Simulation summary

Q: What does RPBE give for Pd at the bcc Mo Σ11 (332)[1-10] symmetric tilt boundary (one solute atom per 0.93 nm²) (remark: the same calculation in r2SCAN missed its lab check)?
A: The energy change on moving the solute from a substitutional site in bulk Mo to the most stable segregation site is -1.30 eV.